Calculated properties

## La$_2$PTe (space group P4/mmm)
PBEsol results
ρ(300 K): 21.5 uOhm cm

## PtAlSn (space group F$\bar{4}$3m)
r2SCAN results
ρ(300 K): 8.8 uOhm cm

## CaRu$_2$Zn$_2$B (space group P4/mmm)
PBEsol results
ρ(300 K): 45.8 uOhm cm

## LaAgSi (space group I$\bar{4}$m2)
r2SCAN results
ρ(300 K): 108.6 uOhm cm

## Lu$_3$GeS$_2$ (space group P$\bar{3}$m1), cell parameters taken from Sc$_3$GeS$_2$
PBEsol results
ρ(300 K): 34.2 uOhm cm

## Zr$_4$C$_2$AsSe (space group P$\bar{6}$m2)
r2SCAN results
ρ(300 K): 33.1 uOhm cm

## NbTaRuC (space group P$\bar{6}$m2)
PBEsol results
ρ(300 K): 41.2 uOhm cm

## Mo2RhCu (space group Pmmm)
r2SCAN results
ρ(300 K): 15.5 uOhm cm

## Nb$_4$ZnSiC$_2$ (space group P$\bar{6}$m2), cell parameters taken from Nb$_4$ZnAlC$_2$
PBEsol results
ρ(300 K): 70.9 uOhm cm

## ZrTaVSi$_6$ (space group P2)
r2SCAN results
ρ(300 K): 19.1 uOhm cm

## IrPt$_3$ (space group I4/mmm)
r2SCAN results
ρ(300 K): 14.6 uOhm cm

## Mg$_2$LaCu$_2$ (space group I4/mmm)
PBEsol results
ρ(300 K): 16.6 uOhm cm